Simulation summary

| Formula | Case | Functional | Remark | Result |
|---|---|---|---|---|
| clean (110) surface of tungsten | surface W atom (bonded to 10 W, and to C of the adsorbate; 0.1 Å above the adsorbate-free surface's top heavy atom; one of 3 alike) beside reacted AlMe2(OiPr) (split into C4H10AlO (on W) and CH3 (on W)), at a coverage of 0.88/nm² | r2SCAN ΔSCF on r2SCAN+rVV10 geometries | its lab check passed, but had no case like this; other products may be lower | Fermi-referenced W 4f7/2 XPS binding energy calibrated to a single measured peak 31.25 eV; W 4f7/2 BE shift from the substrate signal -0.14 eV; W 4f7/2 initial-state shift vs. the substrate line 0.04 eV; final-state component of the W 4f7/2 CLS (referenced to the substrate line) -0.18 eV |
| slab of orthorhombic Hf0.5Zr0.5O2 between the (001) faces of two tungsten electrodes, with a further 6.0 O atoms per square nanometre | W atom (bonded to 1 O at 2.09 Å and 10 W at 2.73 to 3.23 Å; bonded to the added O; 3.1 Å into the electrode from the electrode's outer plane that the polarization points towards) at interstitial O (3.0 Å into the electrode from the electrode's outer plane that the polarization points towards) in a stack | r2SCAN ΔSCF | atoms' shifts narrowly missed their lab check; one small model of the interface; the stack has a lower, rebuilt form | XPS binding energy of W 4f7/2 with respect to the Fermi level, calibrated to a single experimental line 31.31 eV; W 4f core-level shift (CLS) referenced to the mean binding energy within the electrode in the absence of the defect 0.32 eV |
| monoclinic HfO2(010) between W(110) electrodes | W atom (bonded to 1 O at 2.38 Å, 10 W at 2.67 to 3.18 Å and 1 Hf at 3.23 Å; in the electrode's outer plane) in a stack | PBEsol ΔSCF on r2SCAN geometries | atoms' shifts narrowly missed their lab check; one small model of the interface | XPS binding energy of W 4f7/2 with respect to the Fermi level, calibrated to a single experimental line 30.91 eV; W 4f core-level shift relative to the mean binding energy inside the electrode -0.18 eV; initial-state W 4f binding-energy shift with respect to the average line position in the electrode interior -0.06 eV; final-state (screening) contribution to the W 4f binding-energy shift, referenced to the electrode-interior average -0.12 eV |